| Formula | Space group | Theory | Remark | Highest optical phonon frequency at Γ [cm-1] |
|---|---|---|---|---|
| Ag$_4$Au | I4/m | PET-MAD-S 1.6 (machine-learned potential) | without LO-TO splitting | 139 |
| RuTaO$_4$ | I4$_1$md | DFT (PBEsol) | doubtful; without LO-TO splitting | 808 |
| GaSc$_2$Te | Cmcm | PET-OMat-S (machine-learned potential) | without LO-TO splitting | 219 |
| Nb$_3$CN$_2$ | P2$_1$ | MACE-MPA-0 (machine-learned potential) | without LO-TO splitting | 599 |
| RhNb$_2$ | I4/mcm | DFT (PBEsol) | without LO-TO splitting | 316 |
| MoTa$_3$As$_3$P | Cm | DFT (PBEsol) | without LO-TO splitting | 388 |
| Pd$_8$Mo | I4/mmm | MEAM (force field) | without LO-TO splitting | 209 |
| Ag$_2$CaBa$_2$S$_4$ | C2/m | MACE-MPA-0 (machine-learned potential) | without LO-TO splitting | 247 |
| Bi$_2$Zn$_2$Ca | P-3m1 | DFT (PBEsol) | without LO-TO splitting | 170 |
| GaZn$_2$Hf$_2$ | P4/mbm | DFT (PBEsol) | without LO-TO splitting | 254 |
| TiNb2Mo | F-43m | DFT (PBEsol) | without LO-TO splitting | 241 |
| NiPt$_3$W | C2/c | EAM (force field) | doubtful: it relaxed to a cell whose proportions differ from the given one's by over 8%; without LO-TO splitting | 232 |